First-principles data

Calculations on a hexagonal NbSi₂(112̄1) slab with r²SCAN yield a work function of 4.32 eV. Measurements on NbSi2 (P6222) find a work function of 4.18 eV (298 K).